{"formula": "antipolar orthorhombic Hf₀.₅Zr₀.₅O₂ (Pbca) with 6.25 cat.% Al, 3.12 cat.% Ce and charge-compensating oxygen vacancies (1.56% of O sites)", "case": "stress-free, one quasi-random Zr15Hf14Al2CeO63 cell", "xc": "PBEsol", "remark": "not checked against measurements", "energy relative to the polar Pca21 phase [meV per formula unit]": -6.9}
{"formula": "adsorbed BF₃ on Si(111):CH₃ with every surface Si site bearing one CH₃", "case": "coverage 0.87 per nm², intact", "xc": "r2SCAN+rVV10", "remark": "not checked against measurements; at best metastable, as a reacted form is lower in r2SCAN+rVV10", "adsorption energy (negative if bound) [eV]": -0.22}
{"formula": "wurtzite Al₀.₆₇Sc₀.₃₃N(0001) film sandwiched between two Al(111) electrodes under short-circuit boundary conditions", "case": "8 cation planes thick, ordered alloy with zigzag chains of the rarer cation, fcc Al strained to fit the film, abrupt single-domain model, with 1/3 N removed for each outermost cation at its top interface, polarized away from the top interface", "xc": "r2SCAN+rVV10", "remark": "the same calculation in HSE06 missed its lab check", "electron barrier (interface that the polarization points away from) [eV]": 0.78, "electron barrier (interface that the polarization points toward) [eV]": 1.12, "hole barrier (interface that the polarization points away from) [eV]": 2.53, "hole barrier (interface that the polarization points toward) [eV]": 2.19}
{"formula": "gaseous SF4Br", "case": "name: bromotetrafluorosulfur", "xc": "binary-encounter-Bethe (BEB) theory on Hartree-Fock orbitals with an ωB97M-V threshold", "remark": "not checked against measurements; a species has a lower, rearranged form", "total electron-impact ionization cross section at 12 eV [Å²]": 0.286, "total electron-impact ionization cross section at 15 eV [Å²]": 1.09, "total electron-impact ionization cross section at 20 eV [Å²]": 2.47, "total electron-impact ionization cross section at 30 eV [Å²]": 5.39, "total electron-impact ionization cross section at 50 eV [Å²]": 8.46, "total electron-impact ionization cross section at 70 eV [Å²]": 9.59}
{"formula": "amorphous multicomponent oxide with In, Ga and Zn cations in a mole ratio of 2:1:1", "case": "O atom (bonded to 3 In at 2.07 to 2.19 Å), defect-free, quenched sample 4", "xc": "LAK on r2SCAN geometries", "remark": "such values missed their lab check; a learned potential made the glass", "quadrupole coupling C_Q of ¹⁷O [MHz]": 3.62}
{"formula": "copper", "sg": "Fm-3m, cubic", "case": "Cu-site Ti at the (111) ESF", "xc": "r²SCAN", "remark": "this method missed its lab check", "change in the fault energy per 1% of sites (estimated for a dilute random solution) [mJ/m²]": -1.1}
{"formula": "dissociation of adsorbed HCHO into adsorbed HCO and H on CH-precovered Ir(111) (3.9 CH per nm²)", "case": "1.03 nm² cell", "xc": "optB88-vdW//rev-vdW-DF2", "remark": "the same calculation in rev-vdW-DF2 missed its lab check on clean surfaces' barriers; any barrier to entering the layer is left out; the saddle is mainly another motion than the bond's breaking", "energy of the transition state relative to the gas-phase reactant [eV]": -0.66}
{"formula": "gallium zinc oxide (amorphous, 2 Ga per 1 Zn)", "case": "O atom (bonded to 2 Ga and 1 Zn; 3.13 Å from the defect) at an O vacancy (charge +2; the missing O was bonded to 3 Ga; nearest metals Ga at 2.0 Å, Ga at 2.2 Å, Ga at 2.4 Å, Zn at 3.1 Å and Ga at 3.1 Å)", "xc": "HSE06 on r2SCAN geometries", "remark": "such values missed their lab check; a learned potential made the glass", "quadrupole coupling C_Q of ¹⁷O [MHz]": 4.83}